Simulation summary

Crystal  Symmetry  Case  Method  Remark  Quadrupolar coupling constant CQ of chlorine-35 [MHz]
monoclinic ZrO2  P21/c  pair made of chlorine substituting for oxygen and lanthanum substituting for zirconium, charge +1, spin 1/2, on the O site with 3 Zr at a mean 2.09 Å, about C1 symmetry, nucleus: Cl with 2 O at 2.35 to 2.68 Å, 3 Zr at 2.49 to 2.97 Å and 1 La at 2.84 Å, part of the defect, 2.35 Å from the atom with the most spin  PBEsol on HSE06 geometries  this charge is never the stable one; the sign means little, as η is near 1  -23.3